Simulation summary

At the r2SCAN+rVV10 level, orthorhombic SnBi (Fmmm) shows an unscreened Drude plasma energy of 7.62 eV, a smallest principal Drude plasma energy ħω_p of 6.31 eV, a lowest plasmon energy ħω_pl of 13.93 eV, a plasmonic FOM (−Re ε/Im ε) at 633 nm of 1.3, a solar absorptivity of the opaque material of 19 % and a T_vis of a 10 nm film of 21 %. At the r2SCAN level, Ca3LaZn4 (P4/mmm) shows an unscreened Drude plasma energy of 3.92 eV, a smallest principal Drude plasma energy ħω_p of 3.53 eV, a lowest plasmon energy ħω_pl of 9.60 eV, a plasmonic FOM (−Re ε/Im ε) at 633 nm of 0.34, a solar absorptivity of the opaque material of 34 % and a T_vis of a 10 nm film of 31 %. According to r2SCAN, orthorhombic Ti6CrRh5 (Cmmm) has an unscreened Drude plasma energy of 4.02 eV, a smallest principal Drude plasma energy ħω_p of 3.36 eV, a lowest plasmon energy ħω_pl of 10.57 eV, a solar absorptivity of the opaque material of 41 %, a T_vis of a 10 nm film of 18 % and a bandwidth of hyperbolic dispersion of 0.00 eV. At the r2SCAN level, monoclinic Ni2Sb3Te (Pm) shows an unscreened Drude plasma energy of 4.33 eV, a smallest principal Drude plasma energy ħω_p of 3.99 eV, a lowest plasmon energy ħω_pl of 17.28 eV, a solar absorptivity of the opaque material of 41 %, a T_vis of a 10 nm film of 15 % and a bandwidth of hyperbolic dispersion of 0.00 eV. At the r2SCAN level, tetragonal Ti4ZnGa5 (P4/m) shows an unscreened Drude plasma energy of 3.29 eV, a smallest principal Drude plasma energy ħω_p of 2.97 eV, a lowest plasmon energy ħω_pl of 15.87 eV, a solar absorptivity of the opaque material of 46 %, a T_vis of a 10 nm film of 24 % and a bandwidth of hyperbolic dispersion of 0.00 eV. At the r2SCAN level, RhPdIn2 (P4/mmm) shows an unscreened Drude plasma energy of 5.99 eV, a smallest principal Drude plasma energy ħω_p of 5.41 eV, a lowest plasmon energy ħω_pl of 11.82 eV, a plasmonic FOM (−Re ε/Im ε) at 633 nm of 0.22, a solar absorptivity of the opaque material of 40 % and a T_vis of a 10 nm film of 43 %. According to r2SCAN, orthorhombic Sc6Ru5Ga (Immm) has an unscreened Drude plasma energy of 4.14 eV, a smallest principal Drude plasma energy ħω_p of 3.75 eV, a lowest plasmon energy ħω_pl of 11.72 eV, a solar absorptivity of the opaque material of 41 %, a T_vis of a 10 nm film of 32 % and a bandwidth of hyperbolic dispersion of 0.00 eV. At the r2SCAN level, cubic InGa2Sn3 (Pn-3m) shows an unscreened Drude plasma energy of 7.34 eV, a lowest plasmon energy ħω_pl of 12.74 eV, a plasmonic FOM (−Re ε/Im ε) at 633 nm of 1.2, a solar absorptivity of the opaque material of 19 %, a T_vis of a 10 nm film of 18 % and an interband ε2 averaged over 800–2500 nm of 52. According to r2SCAN, monoclinic Sc3AuGe3 (C2/m) has an unscreened Drude plasma energy of 2.26 eV, a smallest principal Drude plasma energy ħω_p of 1.96 eV, a lowest plasmon energy ħω_pl of 15.42 eV, a solar absorptivity of the opaque material of 48 %, a T_vis of a 10 nm film of 25 % and a bandwidth of hyperbolic dispersion of 0.00 eV. According to r2SCAN, tetragonal Sr2MgAg4In3 (P-4m2) has an unscreened Drude plasma energy of 4.93 eV, a smallest principal Drude plasma energy ħω_p of 3.69 eV, a lowest plasmon energy ħω_pl of 9.25 eV, a plasmonic FOM (−Re ε/Im ε) at 633 nm of 1.5, a solar absorptivity of the opaque material of 26 % and a T_vis of a 10 nm film of 44 %. According to r2SCAN, tetragonal La2Pd4Ga3Al (P-4m2) has an unscreened Drude plasma energy of 4.40 eV, a smallest principal Drude plasma energy ħω_p of 3.05 eV, a lowest plasmon energy ħω_pl of 12.55 eV, a plasmonic FOM (−Re ε/Im ε) at 633 nm of 0.53, a solar absorptivity of the opaque material of 35 % and a T_vis of a 10 nm film of 36 %. At the r2SCAN level, tetragonal Ca2YIn9 (P4/mmm) shows an unscreened Drude plasma energy of 6.30 eV, a smallest principal Drude plasma energy ħω_p of 6.13 eV, a lowest plasmon energy ħω_pl of 11.72 eV, a plasmonic FOM (−Re ε/Im ε) at 633 nm of 1.4, a solar absorptivity of the opaque material of 21 % and a T_vis of a 10 nm film of 21 %. At the r2SCAN level, trigonal Zr6CN (P-31c) shows an unscreened Drude plasma energy of 2.38 eV, a lowest plasmon energy ħω_pl of 16.87 eV, a solar absorptivity of the opaque material of 46 %, a T_vis of a 10 nm film of 24 %, a bandwidth of hyperbolic dispersion of 0.00 eV and an interband ε2 averaged over 800–2500 nm of 34. At the r2SCAN level, delta-Ni2Al3 shows an unscreened Drude plasma energy of 5.37 eV, a smallest principal Drude plasma energy ħω_p of 4.49 eV, a lowest plasmon energy ħω_pl of 17.48 eV, a solar absorptivity of the opaque material of 47 %, a T_vis of a 10 nm film of 33 % and a bandwidth of hyperbolic dispersion of 0.00 eV. At the r2SCAN level, orthorhombic La2GaSn (Amm2) shows an unscreened Drude plasma energy of 2.57 eV, a smallest principal Drude plasma energy ħω_p of 1.78 eV, a lowest plasmon energy ħω_pl of 12.34 eV, a solar absorptivity of the opaque material of 52 %, a T_vis of a 10 nm film of 24 % and a bandwidth of hyperbolic dispersion of 0.02 eV. At the r2SCAN level, Ti4CSb (C2/c) shows an unscreened Drude plasma energy of 1.92 eV, a smallest principal Drude plasma energy ħω_p of 1.67 eV, a lowest plasmon energy ħω_pl of 17.68 eV, a solar absorptivity of the opaque material of 47 %, a T_vis of a 10 nm film of 26 % and a bandwidth of hyperbolic dispersion of 0.00 eV. At the r2SCAN level, cubic Zr6Rh16Si7 (Fm-3m) shows an unscreened Drude plasma energy of 2.39 eV, a lowest plasmon energy ħω_pl of 20.90 eV, a solar absorptivity of the opaque material of 39 %, a T_vis of a 10 nm film of 16 % and an interband ε2 averaged over 800–2500 nm of 50. At the r2SCAN level, hexagonal Mn2Si (P-62m) shows an unscreened Drude plasma energy of 3.29 eV, a smallest principal Drude plasma energy ħω_p of 2.71 eV, a lowest plasmon energy ħω_pl of 19.56 eV, a plasmonic FOM (−Re ε/Im ε) at 633 nm of 0.01, a solar absorptivity of the opaque material of 44 % and a T_vis of a 10 nm film of 24 %. According to r2SCAN, YIr3Si2 (P6/mmm) has an unscreened Drude plasma energy of 5.53 eV, a smallest principal Drude plasma energy ħω_p of 3.44 eV, a lowest plasmon energy ħω_pl of 19.29 eV, a solar absorptivity of the opaque material of 40 %, a T_vis of a 10 nm film of 24 % and a bandwidth of hyperbolic dispersion of 0.05 eV. According to r2SCAN, monoclinic Cu4Ag3 (C2/m) has an unscreened Drude plasma energy of 8.27 eV, a smallest principal Drude plasma energy ħω_p of 8.14 eV, a plasmonic FOM (−Re ε/Im ε) at 633 nm of 2.4, a solar absorptivity of the opaque material of 17 %, a T_vis of a 10 nm film of 46 % and a bandwidth of hyperbolic dispersion of 0.00 eV. According to r2SCAN, monoclinic CaAgZn (C2/m) has an unscreened Drude plasma energy of 5.13 eV, a smallest principal Drude plasma energy ħω_p of 4.36 eV, a lowest plasmon energy ħω_pl of 9.29 eV, a plasmonic FOM (−Re ε/Im ε) at 633 nm of 0.82, a solar absorptivity of the opaque material of 27 % and a T_vis of a 10 nm film of 30 %. At the r2SCAN level, LaMg3Cu8 (R3m) shows an unscreened Drude plasma energy of 3.57 eV, a smallest principal Drude plasma energy ħω_p of 3.06 eV, a lowest plasmon energy ħω_pl of 11.44 eV, a plasmonic FOM (−Re ε/Im ε) at 633 nm of 0.90, a solar absorptivity of the opaque material of 29 % and a T_vis of a 10 nm film of 34 %. According to r2SCAN, tetragonal MnPd2Pt5 (I4/mmm) has an unscreened Drude plasma energy of 5.43 eV, a smallest principal Drude plasma energy ħω_p of 4.39 eV, a plasmonic FOM (−Re ε/Im ε) at 633 nm of 0.61, a solar absorptivity of the opaque material of 26 %, a T_vis of a 10 nm film of 17 % and a bandwidth of hyperbolic dispersion of 0.00 eV. According to r2SCAN, tetragonal Pd9Cu2Sn (P4/mmm) has an unscreened Drude plasma energy of 3.72 eV, a smallest principal Drude plasma energy ħω_p of 3.29 eV, a plasmonic FOM (−Re ε/Im ε) at 633 nm of 0.68, a solar absorptivity of the opaque material of 30 %, a T_vis of a 10 nm film of 26 % and a bandwidth of hyperbolic dispersion of 0.00 eV. At the r2SCAN level, MgTa4Rh5 (P4/mmm) shows an unscreened Drude plasma energy of 5.75 eV, a smallest principal Drude plasma energy ħω_p of 5.15 eV, a lowest plasmon energy ħω_pl of 14.46 eV, a solar absorptivity of the opaque material of 37 %, a T_vis of a 10 nm film of 18 % and a bandwidth of hyperbolic dispersion of 0.00 eV. According to r2SCAN+rVV10, rock-salt thulium bismuthide has an unscreened Drude plasma energy of 2.35 eV, a lowest plasmon energy ħω_pl of 13.20 eV, a solar absorptivity of the opaque material of 58 %, a T_vis of a 10 nm film of 31 % and an interband ε2 averaged over 800–2500 nm of 8.5. According to r2SCAN, orthorhombic Yb3Ga8 (Immm) has an unscreened Drude plasma energy of 3.62 eV, a smallest principal Drude plasma energy ħω_p of 2.35 eV, a lowest plasmon energy ħω_pl of 13.63 eV, a solar absorptivity of the opaque material of 41 %, a T_vis of a 10 nm film of 19 % and a bandwidth of hyperbolic dispersion of 0.00 eV. According to r2SCAN, hexagonal GdZrAu2Ga2 (P-6m2) has an unscreened Drude plasma energy of 3.84 eV, a smallest principal Drude plasma energy ħω_p of 3.65 eV, a lowest plasmon energy ħω_pl of 13.31 eV, a solar absorptivity of the opaque material of 48 %, a T_vis of a 10 nm film of 24 % and a bandwidth of hyperbolic dispersion of 0.00 eV. According to r2SCAN, hexagonal LaRh6Si3Sb (P-6m2) has an unscreened Drude plasma energy of 3.36 eV, a smallest principal Drude plasma energy ħω_p of 3.01 eV, a lowest plasmon energy ħω_pl of 17.72 eV, a solar absorptivity of the opaque material of 47 %, a T_vis of a 10 nm film of 24 % and a bandwidth of hyperbolic dispersion of 0.00 eV. According to r2SCAN, NbMnFe4 (F-43m) has an unscreened Drude plasma energy of 3.03 eV, a lowest plasmon energy ħω_pl of 9.56 eV, a plasmonic FOM (−Re ε/Im ε) at 633 nm of 0.02, a solar absorptivity of the opaque material of 40 %, a T_vis of a 10 nm film of 17 % and an interband ε2 averaged over 800–2500 nm of 45. At the r2SCAN level, rhombohedral BaSr2Zn9 (R-3m) shows an unscreened Drude plasma energy of 4.43 eV, a smallest principal Drude plasma energy ħω_p of 3.92 eV, a lowest plasmon energy ħω_pl of 10.86 eV, a plasmonic FOM (−Re ε/Im ε) at 633 nm of 1.5, a solar absorptivity of the opaque material of 27 % and a T_vis of a 10 nm film of 34 %. According to r2SCAN, tetragonal Ag2Zn2Sn (P4/mbm) has an unscreened Drude plasma energy of 7.41 eV, a lowest plasmon energy ħω_pl of 11.25 eV, a plasmonic FOM (−Re ε/Im ε) at 633 nm of 1.5, a solar absorptivity of the opaque material of 18 %, a T_vis of a 10 nm film of 17 % and a bandwidth of hyperbolic dispersion of 0.00 eV.